First-principles data

| formula | space group | system | theory | remark | room-temperature resistivity [uOhm cm] | measured |
|---|---|---|---|---|---|---|
| Ti3CuAl2 | Pm | - | r2SCAN | - | 76.1 | - |
| tetragonal PdIn$_2$ | No. 140 | - | PBEsol | - | 12.3 | - |
| cubic NiAl$_2$ | No. 225 | - | r2SCAN | - | 5.4 | - |
| hexagonal Ta$_2$VN$_3$ | No. 190 | - | r2SCAN | - | 18.3 | - |
| trigonal TaVCN | No. 164 | - | r2SCAN | doubtful | 79.9 | - |
| ZrNbSi2As2 | P4mm | - | PBEsol | - | 20.7 | - |
| Ir (iridium) | - | under uniaxial strain of -2.25% in the [111] direction, other dimensions fixed | PBEsol | - | 3.9 | unstrained Ir (Fm-3m): resistivity 5.3 μΩ cm (298 K, near room temperature) |
| hexagonal Cu$_6$GaGe | No. 187 | with the lattice vectors of Cu$_6$SnGe | r2SCAN | - | 9.8 | - |